{"formula": "inverse Heusler Fe2CoSi (3 3 1)", "sg": "F-43m", "xc": "r²SCAN", "E_surf [J m⁻²]": 2.46}
{"formula": "Zr4BN", "sg": "Imma", "case": "(001) surface", "xc": "r²SCAN", "E_surf [J m⁻²]": 1.81}
{"formula": "Ti4N3", "sg": "C2/m", "case": "(201) surface", "xc": "r²SCAN", "E_surf [J m⁻²]": 2.13}
{"formula": "TiSi2O6 (0 0 1)", "sg": "C2", "xc": "r2SCAN+rVV10", "E_surf [J m⁻²]": 0.82}
{"formula": "Ti2IrAl3 (10-10)", "sg": "P63/mmc", "xc": "r²SCAN", "E_surf [J m⁻²]": 1.61}
{"formula": "tetraphosphorus heptoxide (1 0 1)", "sg": "P21/c", "xc": "r2SCAN+rVV10", "E_surf [J m⁻²]": 0.18}
{"formula": "potassium hydrogen disulfate (1 0 -1)", "sg": "P21/c", "xc": "r²SCAN", "E_surf [J m⁻²]": 0.14}
{"formula": "Ti2Al", "sg": "I4/mcm", "case": "(101) surface", "xc": "r²SCAN", "E_surf [J m⁻²]": 1.78}
{"formula": "Hg2SiS4", "sg": "I-4", "case": "(001) surface", "xc": "r2SCAN+rVV10", "remark": "may be polar", "E_surf [J m⁻²]": 0.87}
{"formula": "Bi3SbTe6 (0001)", "sg": "R-3m", "xc": "r2SCAN+rVV10", "E_surf [J m⁻²]": 0.16}
{"formula": "Rh3Se8", "sg": "R-3", "case": "(10-11) surface", "xc": "r2SCAN+rVV10", "E_surf [J m⁻²]": 0.91}
{"formula": "CuAs2O6 (0 0 1)", "sg": "C2/m", "xc": "r²SCAN", "remark": "may be polar", "E_surf [J m⁻²]": 1.21}